First-principles data

* amorphous In-Ga-Zn-O (In:Ga:Zn = 2:3:1), 36 Ga atoms, pristine, quenched model 1: r2SCAN meta-GGA (remark: not checked against measurements; a learned potential made the glass) std dev of initial-state ΔBE(Ga 1s) over atomic sites 0.24 eV, lowest initial-state Ga 1s BE shift relative to the site average -0.55 eV, maximum initial-state Ga 1s binding-energy shift relative to the mean over these atoms 0.42 eV
* amorphous In-Ga-Zn oxide (In:Ga:Zn = 1:2:1), 36 Ga atoms, defect-free, quenched sample 4: r2SCAN meta-GGA (remark: not checked against measurements; a learned potential made the glass) std dev of initial-state ΔBE(Ga 1s) over atomic sites 0.25 eV, lowest initial-state Ga 1s BE shift relative to the site average -0.56 eV, maximum initial-state Ga 1s binding-energy shift relative to the mean over these atoms 0.48 eV
* amorphous In-Ga-Zn oxide (In:Ga:Zn = 10:1:1), 6 Ga atoms, defect-free, quenched sample 1: r2SCAN meta-GGA (remark: not checked against measurements; a learned potential made the glass) std dev of initial-state ΔBE(Ga 1s) over atomic sites 0.21 eV, lowest initial-state Ga 1s BE shift relative to the site average -0.21 eV, maximum initial-state Ga 1s binding-energy shift relative to the mean over these atoms 0.44 eV
* amorphous In-Ga-Zn-O (In:Ga:Zn = 1:1:2), 18 Ga atoms, pristine, quenched model 4: r2SCAN meta-GGA (remark: not checked against measurements; a learned potential made the glass) std dev of initial-state ΔBE(Ga 1s) over atomic sites 0.31 eV, lowest initial-state Ga 1s BE shift relative to the site average -0.47 eV, maximum initial-state Ga 1s binding-energy shift relative to the mean over these atoms 0.58 eV
* amorphous In-Ga oxide (In:Ga = 1:1), 36 Ga atoms, defect-free, quenched sample 2: r2SCAN meta-GGA (remark: not checked against measurements; a learned potential made the glass) std dev of initial-state ΔBE(Ga 1s) over atomic sites 0.27 eV, lowest initial-state Ga 1s BE shift relative to the site average -0.68 eV, maximum initial-state Ga 1s binding-energy shift relative to the mean over these atoms 0.48 eV